First-principles data

the gas-phase reaction InMe2(OtBu) → InMe2(OH) + Me2C=CH2 was studied in r2SCAN-D4//PBE0-D3(BJ) (remark: not checked against measurements), where its enthalpy of activation, ΔH‡, at T = 298 K for one step equals 231.6 kJ mol⁻¹. Within ωB97M-V//PBE0-D3(BJ), the gas-phase reaction WCp2H2 + HF → WCp2HF + H2 (remark: not checked against measurements; the barrier from the reactants' complex may be much higher) is found to have a single-step enthalpy barrier at 298 K from separated reactants of 168.5 kJ mol⁻¹, a single-step activation free energy from separated reactants at 298 K and 1 bar of 206 kJ mol⁻¹, a single-step activation free energy from separated reactants at 500 K and 1 bar of 233 kJ mol⁻¹ and a single-step activation free energy from separated reactants at 700 K and 1 bar of 259 kJ mol⁻¹. Within r2SCAN-D4//PBE0-D3(BJ), the gas-phase reaction Mg(OtBu)2 + NH3 → Mg(NH2)(OtBu) + tBuOH (remark: not checked against measurements; the saddle lies below the separated products; the reactants first form a complex; the barrier from the reactants' complex may be much higher) is found to have a single-step enthalpy barrier at 298 K from separated reactants of -47.4 kJ mol⁻¹. the gas-phase reaction AlMe3 + HF → AlMe2F + CH4 was studied in ωB97M(2)//PBE0-D3(BJ) (remark: not checked against measurements; the reactants first form a complex; the barrier from the reactants' complex may be much higher), where its single-step enthalpy barrier at 298 K from separated reactants equals -22.8 kJ mol⁻¹. the gas-phase reaction Si(CH3)3(OC(CF3)(CHC(CF3)(O))) → Hhfac + Si(CH2)(CH3)2 (Hhfac: hexafluoroacetylacetone (enol)) was studied in r2SCAN-D4//ωB97M-V (remark: the same calculation in ωB97M-V missed its lab check on main-group barriers; the saddle lies below the separated products), where its ΔH‡ at 298 K for one step equals 277.4 kJ mol⁻¹. Within r2SCAN-D4//ωB97X-D3(BJ), the gas-phase reaction Al(CH3)3 + cyclo[NHSiH2NHSiH2] → Al(cyclo[NSiH2NHSiH2])(CH3)2 + CH4 (second reactant: a molecular model of a silazane ring of two Si; surface modeled: silicon nitride) (remark: not checked against measurements; a structure keeps a stray imaginary mode) is found to have a ΔH‡ (298 K, singlet path, vs. separated reactants) of -14.8 kJ mol⁻¹. Within r2SCAN-D4//ωB97X-D3(BJ), the gas-phase silylation Rh(EtCp)(CO)2 + SiH4 → Rh(SiH3)(CO)2 + EtCpH (EtCpH: 1-ethylcyclopentadiene) (remark: not checked against measurements; the saddle lies below the separated products; part of the path wasn't followed, so the barrier may be higher) is found to have a ΔH‡ (298 K, singlet path, vs. separated reactants) of 118.7 kJ mol⁻¹. the gas-phase reaction InH2(OiPr) → InH2(OH) + propene was studied in ωB97M-V//PBE0-D3(BJ) (remark: not checked against measurements), where its enthalpy of activation, ΔH‡, at T = 298 K for one step equals 251.1 kJ mol⁻¹, its ΔG‡ (298 K, 1 bar), one step equals 249 kJ mol⁻¹, its ΔG‡ (500 K, 1 bar), one step equals 248 kJ mol⁻¹ and its ΔG‡ (700 K, 1 bar), one step equals 247 kJ mol⁻¹.